Compound & Symmetry & Functional & Remark & Maximum zone-center phonon frequency (no LO-TO splitting) [1/cm] \\
\hline
monoclinic GaSeF & P2$_{1}$/m & r2SCAN+D3(BJ) & without LO-TO splitting & 642 \\
rhombohedral ordered Mg$_{0.5}$Cd$_{0.25}$Zn$_{0.25}$O & R$\bar{3}$m & LDA & without LO-TO splitting & 633 \\